Calculated properties

IrO2 [P4_2/mnm], bound Ar–vacancy pair, with the vacancy on the Ir site,
functional: r2SCAN+rVV10 on rescaled r2SCAN geometries
remark: not checked against measurements
base-10 logarithm of the number of vacancies per host atom needed to bind half of the argon atoms at 100 °C: -60.6
base-10 logarithm of the number of vacancies per host atom needed to bind half of the argon atoms at 400 °C: -33.9
base-10 logarithm of the number of vacancies per host atom needed to bind half of the argon atoms at 800 °C: -21.6